First-principles data

Crystal  System  Theory  Remark  Reaction energy for filling the oxygen vacancy with ½F₂ (charge state 0 → +1, Fermi level at the CBM, negative if favorable) [eV]  Reaction energy for filling the oxygen vacancy with ½F₂ (charge state +2 → +1, Fermi level at the CBM, negative if favorable) [eV]
F_O in low-density a-InGaZnO₄ (4.75 g/cm³)  O site originally coordinated by three Zn at 1.95, 2.00 and 2.05 Å and one In at 2.06 Å  HSE06 (relaxed in HSE06)  a learned potential made the glass; not checked against measurements; one site in one model  -4.27  -4.69